Computed values

Crystal; Symmetry; Case; Functional; Remark; Result
K3MnCl5 (potassium manganese chloride); I4/mcm, #140; FM ordering; r2SCAN; -; largest local spin magnetic moment μ_spin 4.374 Bohr magnetons
NiNb2O6 (nickel niobium oxide); P4_2/mnm, #136; -; TASK; -; largest local spin magnetic moment μ_spin 1.702 Bohr magnetons
Fe-Zn compound FeZn6; Fm-3m, #225; (111) in-plane biaxial strain of +2%; EV93; doubtful; largest local spin magnetic moment μ_spin 1.674 Bohr magnetons
Sr2MnZnO2SeS; P3m1; -; r2SCAN; -; largest local spin magnetic moment μ_spin 4.363 Bohr magnetons
Ca2RuCuO6 (calcium ruthenium copper oxide); R3, #146; -; r2SCAN; doubtful; largest local spin magnetic moment μ_spin 1.622 Bohr magnetons
RbMnGeO4; Pna2_1, #33; -; r2SCAN; -; largest local spin magnetic moment μ_spin 3.720 Bohr magnetons
SrPbLa2CoTe2O12; R3; -; r2SCAN; doubtful: two programs disagree under PBEsol; largest local spin magnetic moment μ_spin 2.635 Bohr magnetons
TlCoCl3 (thallium cobalt chloride); P6_3/mmc, #194; ferromagnetic alignment; LDA; -; largest local spin magnetic moment μ_spin 2.316 Bohr magnetons
SrBiFeNbO6; R3, #146; -; PBEsol; -; largest local spin magnetic moment μ_spin 3.476 Bohr magnetons
GdAgSe2 (gadolinium silver selenide); I4_1md, #109; -; PBEsol+SOC; -; "largest local spin magnetic moment μ_spin 6.695 Bohr magnetons; magnitude of the largest atomic orbital magnetic moment 0.064 Bohr magnetons"
SrVF6 (strontium vanadium fluoride); R-3m, #166; (0001)-layered antiferromagnetic order; optB88-vdW; -; largest local spin magnetic moment μ_spin 0.896 Bohr magnetons
IrSi4O10; P4/ncc, #130; fixed CoSi4O10 cell; r2SCAN+D3(BJ); doubtful: two programs disagree under rVV10; largest local spin magnetic moment μ_spin 1.458 Bohr magnetons
Cd2CrAl3O8 (cadmium chromium aluminum oxide); R-3m, #166; under +1.12% shear between [11-20] and [0001]; PBEsol; -; "largest local spin magnetic moment μ_spin 2.418 Bohr magnetons; total energy per atom referenced to zero strain 0.237 meV per atom; shear stress 0.631 GPa"
Ba2UCoS6 (barium uranium cobalt sulfide); Fm-3m, #225; -; HSE06; -; largest local spin magnetic moment μ_spin 1.066 Bohr magnetons
VAlF5 (vanadium aluminum fluoride); Immm, #71; -; r2SCAN; -; largest local spin magnetic moment μ_spin 2.717 Bohr magnetons
Mg2V3O8; C2/m; -; HSE06; -; largest local spin magnetic moment μ_spin 0.983 Bohr magnetons